Simulation summary

r²SCAN+U+rVV10 predicts that MnMoO4·H2O (space group C2/c, #15) has a calculated minimum direct band gap of 2.52 eV. hybrid DFT (HSE06) predicts that Cs2AgBiCl6 double perovskite (space group Fm-3m) has a calculated minimum direct band gap of 3.91 eV, a density of 4.09 g/cm^3 and a decomposition energy ΔEd (compound minus competing phases) of -10 meV per atom. HSEsol predicts that Cl6 Cu1 In1 Rb2 (space group Fm-3m, #225) has a calculated minimum direct band gap of 1.37 eV, a density of 3.71 g/cm^3 and a decomposition energy ΔEd (compound minus competing phases) of 23 meV per atom. hybrid DFT (HSE06) predicts that Ga4SeS3 (space group P3m1) has a calculated minimum direct band gap of 2.46 eV. HSEsol predicts that Br1 I1 Pb1 (space group Pnma, #62) has a calculated minimum direct band gap of 3.40 eV, a density of 6.93 g/cm^3 and a decomposition energy ΔEd (compound minus competing phases) of 9 meV per atom. hybrid DFT (HSE06) predicts that Cr1 Sb1 Se3 (space group Pnma, #62) has a calculated minimum direct band gap of 1.55 eV. hybrid DFT (HSE06) gives Br1 Cl1 I6 (space group P1, #1) a calculated minimum direct band gap of 1.97 eV. r²SCAN+U gives Cs2AgNiF6 (space group C2/m) a calculated minimum direct band gap of 0.46 eV. hybrid DFT (HSE06) gives Au3 Bi2 K3 (space group P-3m1, #164) a calculated minimum direct band gap of 2.08 eV. r²SCAN+U predicts that Cu1 Li2 Mn3 O8 (space group C2/m, #12) has a calculated minimum direct band gap of 0.66 eV. r²SCANh gives F1 N1 Zr1 (space group P2_1/c, #14) a calculated minimum direct band gap of 3.72 eV, a density of 5.46 g/cm^3 and a decomposition energy ΔEd (compound minus competing phases) of -99 meV per atom. hybrid DFT (HSE06) gives Cl7 H3 N2 Si3 (space group P1, #1) a calculated minimum direct band gap of 6.10 eV.